Calculated properties

rhombohedral HgCdSTe(11-20) surface (R3m), 4.4 Å film by revPBE (remark: doubtful: it includes the strain energy of another functional's geometry) → surface energy 0.07 J/m2
monoclinic KMnS2(001) surface (C2/c), 12.2 Å film by RPBE+U (remark: doubtful: it includes the strain energy of another functional's geometry) → surface energy 0.13 J/m2
B2 CuZn(110) surface, 8.2 Å film by optB88-vdW → surface energy 1.61 J/m2
monoclinic NiAg2Cu3(100) surface (C2/m), 4.0 Å film by EAM (force field) → surface energy 1.33 J/m2